First-principles data

| crystal | space group | system | method | remark | magnetic moment [μB per atom] |
|---|---|---|---|---|---|
| Mn2Ge | - | (10-10) thin film, ~14 Å thick, outermost Mn replaced by Ti | r2SCAN meta-GGA | doubtful | 1.74 |
| Fe4Co3Pd(110) | I4_1/amd | film thickness 6.1 Å | r2SCAN meta-GGA | - | 2.22 |
| plutonium ditelluride (PuTe2) | P4/nmm | (100) slab, film thickness 10.9 Å | HSE06 hybrid DFT | - | 1.61 |
| Pb2RuBiO6 | - | (001) thin film, film thickness ~8 Å, plane indexed on the ordered lattice, Ba replacing the outermost Pb atoms | HSE06 hybrid DFT | - | 0.30 |